Calculated properties

uncovered (111) face of iridium, N atom (bonded to C and W) of intact adsorbed W(NtBu)2(NMe2)2, adsorbed at a surface density of 0.63 × 10¹⁴ per cm²
functional: RPBE ΔSCF on r2SCAN+rVV10 geometries
remark: its lab check passed, but had no case like this; a charge-transfer final state, so the main line may lie higher
E_B(N 1s) (E_F = 0, calibrated to one experimental line): 396.67 eV

hydroxylated m-HfO₂(-111) slab with 2.3 singly coordinated and 2.3 bridge-bonded OH groups per nm² of surface, N atom (in C4H12NSi; bonded to 2 C and Si, and to Hf of the surface) of the adsorbed product of the step O-H* + SiH2(NEt2)2 → O-SiH2(NEt2)* + HNEt2, adsorbed at a surface density of 0.76 × 10¹⁴ per cm²
functional: PBEsol ΔSCF on r2SCAN+rVV10 geometries
remark: its lab check passed, but had no case like this; the product may have lower forms
N 1s binding energy (referenced to the vacuum level of the adsorbate-free surface, calibrated to one measured line): 403.87 eV